DFT results

Ga2ZnMg3P2N8 in P1 | r²SCAN | energy of formation -0.88 eV/atom
Ni2Ru2Mo in I4mm | GGA-PBEsol | energy of formation 0.13 eV/atom
AgK3F4 in P63/mmc | r²SCAN | energy of formation -2.45 eV/atom
AlCuW in P3112 | r²SCAN | energy of formation 0.22 eV/atom
InGa5TeSe5 in Cm | r²SCAN+D3(BJ) | energy of formation -0.62 eV/atom
GaNbZr in I4/mmm | HSE (remark: doubtful: it includes the strain energy of another functional's geometry) | energy of formation -0.52 eV/atom
Zn5Ir2La5 in C2/m | r²SCAN+D3(BJ)-ATM | energy of formation -0.47 eV/atom
AlSrSi2 in P-3m1 | r²SCAN+D3(BJ)-ATM | energy of formation -0.38 eV/atom
Heusler HfPd2Al in Fm-3m | GGA-PBEsol | energy of formation -0.84 eV/atom
SnRhRuY in F-43m | r²SCAN | energy of formation -0.65 eV/atom
CuBaPS4 in I-4 | HSE | energy of formation -0.95 eV/atom
FeRuLa2Si4 in Amm2 | GGA-PBEsol | energy of formation -0.77 eV/atom